HfSiO4 (space group P-4m2, #115); mBJ; theoretical band gap 4.0 eV [expt.: HfSiO4 (amorphous): band gap = 6.0 eV]
In2Al2PAs3 (space group Cm, #8), ε_[010] = -2.4%, uniaxial; HSE06@PBE; theoretical band gap 1.5 eV
w-BN (space group P63mc, #186), ε_biax = +0.8% in the (11-20) plane; DFT-PBE; theoretical band gap 5.3 eV [expt.: unstrained BN (phase not stated): band gap = 6.4 eV (300 K, indirect)]
Fe2CoNi (space group Pmmm), -1% uniaxial strain along [010]; DFT (LDA); theoretical band gap 0.0 eV
ZrSi5N8 (space group Pm, #6); HSE06@PBE; theoretical band gap 4.0 eV
Zn5S2SeTe2 (space group C222, #21); HSE06@PBE; theoretical band gap 1.8 eV
Li4TiCO6 (space group C2, #5), ε_biax = -2% in the (001) plane; DFT-HSE06; theoretical band gap 6.2 eV
ordered Mg0.5Zn0.5O (space group P3m1, #156), ordered, space group P3m1, 17% unlike pairs; r²SCANh+D4; theoretical band gap 2.7 eV [expt.: Mg0.5Zn0.5O (alloy): band gap = 4.5 eV (film, metastable solid solution)]